Simulation summary

Task: estimate the r2SCAN+rVV10 result for a free-standing (-101) film of 8 cation layers cut from monoclinic (P21/c) HfO2 (with 5 H2O taken up on each face per 35 Å² cell) (remark: not checked against measurements; some molecules are loosely bound and turn easily; sensitive to the arrangement of H).
Answer: ECN of cation layer 1 from the higher-vacuum-level face 6.6, ECN of cation layer 2 from the higher-vacuum-level face 6.8, ECN of cation layer 3 from the higher-vacuum-level face 6.7, ECN of cation layer 4 from the higher-vacuum-level face 6.8, ECN of cation layer 5 from the higher-vacuum-level face 6.8 and ECN of cation layer 6 from the higher-vacuum-level face 6.7